Computed values

hydroxylated bixbyite In2O3(111), with 3.4 bridging OH per nm², surface In atom (bonded to 5 O, and to N of the adsorbate; 1.6 Å below the adsorbate-free surface's top heavy atom) beside the adsorbed product of the step O-H* + SiH(NMe2)3 → O-SiH(NMe2)2* + HNMe2, coverage 0.56 per nm² / r2SCAN+rVV10 (remark: the product may have lower forms) / In-O bond length (min) 2.12 Å / longest In–O bond length 2.27 Å / In–N(ads) bond length 2.44 Å